{"compound": "Rb₂N₃I", "space_group": "P4/mbm, tetragonal", "method": "r²SCAN", "V/N [A^3/atom]": 26.5}
{"compound": "Ca₃Al₂Te₆", "space_group": "R3, rhombohedral", "system": "ε_biax = -3% in the (0001) plane", "method": "PBEsol", "V/N [A^3/atom]": 35.0}
{"compound": "Al2RuPd", "space_group": "Fm-3m", "method": "r2SCAN-L", "V/N [A^3/atom]": 13.7}
{"compound": "Ta₂CoAl₃", "space_group": "R3̄m, rhombohedral", "system": "uniaxially strained by +1% along [112̄0]", "method": "SevenNet-l3i5 (machine-learned potential)", "V/N [A^3/atom]": 14.8}